Calculated properties

gaseous SiMe2(NHtBu), name: (tert-butylamido)dimethylsilicon
functional: binary-encounter-Bethe (BEB) theory on G0W0 levels//ωB97X-D3(BJ)
remark: not checked against measurements
Maxwellian electron-impact ionization rate coefficient at Te = 2 eV: 1e-15 m³/s
Maxwellian electron-impact ionization rate coefficient at Te = 3 eV: 6.3e-15 m³/s
Maxwellian electron-impact ionization rate coefficient at Te = 5 eV: 3.6e-14 m³/s
Maxwellian electron-impact ionization rate coefficient at Te = 10 eV: 1.8e-13 m³/s

substitutional Sc on the Si site 0.6 Å below the Ni-terminated δ-Ni2Si(100) surface, axis convention b < a < c
functional: r²SCAN+rVV10 on rescaled rev-vdW-DF2 geometries
remark: the same calculation in rev-vdW-DF2 missed its lab check on pure metals
segregation energy relative to the equivalent site 3.5 Å below the surface (negative if this site is favored): -0.21 eV

Ru(EtCp)2 adsorbed on fluorinated rutile SnO2(110), with 4.7 terminal F and 4.7 bridging F per nm², coverage 0.78 per nm², intact
functional: r²SCAN+rVV10
remark: not checked against measurements; the gap nearly closes, so it's sensitive to the cell and method; depends on the slab's thickness
adsorption energy (negative if bound): -1.78 eV

Al7BN8 (Cm), cobalt on the boron site, ordered alloy
functional: hybrid DFT (HSE06)
remark: this method missed its lab check on levels
PL FWHM (300 K, electron capture, initial charge 0): 0.60 eV

bare monoclinic HfO2(001), ordered monolayer of the thiol C7H8S (R-SH → RS* + H*, R = benzyl, H* on a surface anion), 2.53 molecules per nm², 2 per cell
functional: optB88-vdW on rev-vdW-DF2 geometries
remark: not checked against measurements; the surface may rebuild to a lower form; includes a rearrangement of the surface
reaction energy per molecule relative to the uncoated surface and gas-phase molecules (negative = favorable): -2.16 eV

AlN (P63mc), cleavage through a sheet of Te on N sites in the (10-10) plane, wurtzite structure, 1.62 Te per nm² or 1 per 4 primitive cells of the plane, neutral cell, cut between atomic planes 1.79 Å apart, with Al and N outermost on both sides
functional: DFT (r2SCAN)
maximum atomic moment m_max at a rigid cleavage opening of 0.25 Å: 0.10 μB
maximum atomic moment m_max at a rigid cleavage opening of 0.45 Å: 0.10 μB
maximum atomic moment m_max at a rigid cleavage opening of 0.65 Å: 0.09 μB
maximum atomic moment m_max at a rigid cleavage opening of 0.9 Å: 0.08 μB
maximum atomic moment m_max at a rigid cleavage opening of 1.4 Å: 0.09 μB
maximum atomic moment m_max at a rigid cleavage opening of 2.2 Å: 0.08 μB

amorphous Si3N4 with 4.3 F and 4.3 NH per nm², etch step (*N)2(*NH)SiF + H2O(g) → (*N)(*NH)SiF(OH) + *NH (H2O breaking the Si-N back bond (to *N)), at the Si that starts bonded to F at 1.59, N at 1.69, N at 1.80 and N at 1.84 Å, whose 1.84 Å bond breaks, 1.16 nm² cell
functional: rev-vdW-DF2//r²SCAN+rVV10
remark: not checked against measurements; its edge-sharing tetrahedra may be unusually reactive; one patch of a glass that a learned potential made; one site of one small amorphous model; the surface is metastable, as it has a lower form
ΔE_rxn from isolated reactants to product: -1.72 eV

amorphous oxide with a metal composition of In:Ga:Zn = 3:1:1, In atom (bonded to 5 O and 1 H; to 5 O without the defect; 2.26 Å from the defect) at interstitial H (charge -1; as H on metal; nearest metals Zn at 1.6 Å, In at 2.3 Å, In at 2.6 Å, Zn at 3.7 Å and Ga at 3.7 Å)
functional: DFT (r2SCAN)
remark: such values missed their lab check, which had only other elements; a learned potential made the glass; usually not the lowest form at this charge; includes a lasting rearrangement of the glass
QCC C_Q for In-115: -304 MHz
EFG asymmetry parameter η: 0.58

the reactant complex of the gas-phase ligand exchange PtH2(CH3)Cp + BH3 → PtH3Cp + BH2CH3, singlet
functional: r²SCAN-D4//ωB97X-D3(BJ)
remark: not checked against measurements
relative enthalpy ΔH at 298 K (isolated reactants taken as zero): -51.4 kJ mol⁻¹

a-In-Ga-O (cation ratio In:Ga = 1:2), O atom (of a hydroxyl; neighbours Ga at 1.92 Å (which has 4 O), In at 2.13 Å (6 O); H at 0.976 Å; 0.98 Å from the defect) at interstitial H (charge +1; as a hydroxyl; nearest metals Ga at 2.5 Å, In at 2.6 Å, Ga at 2.7 Å, Ga at 2.8 Å and In at 3.2 Å)
functional: LAK with a full core hole on r²SCAN geometries
remark: such values missed their lab check; a learned potential made the glass
O K-edge NEXAFS onset shift referenced to the same atom without the defect: 2.46 eV
shift in the center of gravity of the O K-edge absorption relative to the same atom without the defect: 1.06 eV

the aqueous oxidation of the Si-H bond of Si(SiH3)(NH2)(OH)-H (a cluster model of silicon with nitrogen) by HO2⁻, 3 further explicit waters, etchant at 1 mol/L, multistep oxidation
functional: ωB97M-V/SMD//B3LYP-D4
remark: this method missed its lab check; the change with temperature is unreliable; probably overstates the barrier, as another protonated group would leave first; B3LYP-D4 and ωB97M-V disagree, so the saddle may be misplaced; probably too high, as this functional overestimates saddles with a long O-O bond
maximum Gibbs energy rise from the reactants or any on- or off-path minimum to a later transition state at 80 °C: 66.0 kJ mol⁻¹
log10 of the reaction rate per bond in 1/s from the Eyring equation at 80 °C with 1 M etchant: 3.1

adlayer of cod on Al/Cu-terminated θ-CuAl2(101), 1.88 nm² cell, cod: 1,5-cyclooctadiene
functional: RPBE//rev-vdW-DF2
remark: not checked against measurements; a forced packing, past saturation
ΔE_ads per adsorbate (mean, 4.3 nm^-2, negative = exothermic): 2.15 eV

2H-WSe2, complex formed by oxygen on the selenium site and chlorine on the selenium site, 2H polytype, at the measured lattice, charge 0, Cs symmetry, local vibrational mode: the 4th highest of 4, in a phonon gap
functional: DFT (r2SCAN)
remark: its lab check passed, but had no case like this
ν_harm: 156 cm^-1
harmonic frequency for ³⁷Cl substituted for ³⁵Cl on the defect Cl: 155 cm^-1

[Fe(C6H19N4)(OH)(H2O)2]3+ (solvent: water), distorted octahedral, sextet, ligand bound by 3 amine N, protonated at amine N; ligand, in any protonation state: triethylenetetramine
functional: ωB97M-V/SMD//B3LYP-D4 with no outer waters
WBO_min(Fe–N_amine, ligand): 0.24
maximum Wiberg bond index between Fe and ligand amine N: 0.28
WBI(Fe–OH): 0.55
smallest Fe–O(water) Wiberg bond index (WBI): 0.20
greatest Fe–Ow Wiberg index among the water ligands: 0.21

dissociation of CH2N* into HCN* and H* on the Si-terminated Mo3Si(110) surface precovered with 17.7 Si atoms/nm², in-plane cell area 1.35 nm²
functional: RPBE//rev-vdW-DF2
remark: the surface itself rearranges; the layer rearranges into a higher form than its reference, and a lower one may exist; the search may have missed a lower arrangement of the layer
Ea from the adsorbed reactant: 1.44 eV

reaction Ni(iPr-amd)2* → Ni(iPr-amd)* + iPr-amd* on Ni/Si-terminated NiSi(111) precovered with 3.9 CH3 per nm², 1.54 nm² cell, iPr-amd: N,N'-diisopropylacetamidinate
functional: optB88-vdW//rev-vdW-DF2
remark: the same calculation in rev-vdW-DF2 missed its lab check on clean surfaces' barriers; an adsorbed state may be short-lived; the surface itself rearranges; the layer rearranges into a higher form than its reference, and a lower one may exist; a lower path may have been missed
Ea from the adsorbed reactant: 0.35 eV